Computed values

formula, space group, system, functional, remark, ⁶⁹Ga A-tensor eigenvalue of least magnitude [MHz], middle principal value of A(⁶⁹Ga) by magnitude [MHz], largest-magnitude principal value of the ⁶⁹Ga hyperfine tensor [MHz]
wurtzite GaN, "P6_3mc, #186", "Mn–Mg complex (Mn(Ga)–Mg(Ga)), charge 0, spin 3/2, about Cs symmetry, nucleus: Ga with 4 N at 1.94 to 1.98 Å, 3.17 Å from the atom with the most spin, mean of 2 alike", hybrid DFT (HSE06), the isotropic part lacks core polarization, 12.0, 12.5, 14.4
β-Ga2O3, C2/m, "C on O's site next to Fe on Ga's site, charge +1, spin 2, on the Ga site with 6 O at a mean 2.00 Å and the O site with 3 Ga at a mean 1.87 Å, about Cs symmetry, nucleus: Ga with 6 O at 1.93 to 2.08 Å, 3.08 Å from the atom with the most spin, mean of 2 alike", hybrid DFT (HSE06), may be spin-contaminated; the isotropic part lacks core polarization, 4.29, 4.68, 6.96
zinc-blende GaP, -, "Ga-site Cu (Cu(Ga)), charge -1, spin 1/2, about C1 symmetry, nucleus: Ga with 4 P at 2.36 to 2.38 Å, 3.75 Å from the atom with the most spin, mean of 2 alike", hybrid DFT (HSE06), the isotropic part lacks core polarization, 18.2, 19.2, 37.5